Calculations on bis(ethylcyclopentadienyl)ruthenium adsorbed on a full inhibitor layer of butylphosphonic acid (bound by BuPO3H2 + OH* → PC4H10O3* + H2O; 3.4 per nm²) on a-SiO2 with a surface OH coverage of 4.1 per nm² (in-plane cell area 1.45 nm², pressure of the gas 10 Pa) with transition-state theory on r2SCAN+rVV10 (remark: not checked against measurements; one patch of a glass that a learned potential made; the slab has a lower form; with estimated vibrations) yield a log10 of the fractional coverage of physisorbed or chemisorbed intact molecules in equilibrium with the gas at 250 °C, not counting reactions of -7.8. With transition-state theory on rev-vdW-DF2//r2SCAN+rVV10, we obtain for MoF6 adsorbed on a full inhibitor layer of trimethoxy(propyl)silane (bound by Si(nPr)(OMe)3 → SiC5H13O2* + CH2O* + ½ H2; 2.0 per nm²), less one molecule per cell, on bare W(110) (1.48 nm² cell, gas at 10 Pa) (remark: not checked against measurements; the reference layer relaxed to a lower form; with estimated vibrations) a log10 of the fractional coverage of physisorbed or chemisorbed intact molecules in equilibrium with the gas at 400 °C, not counting reactions of 0.0.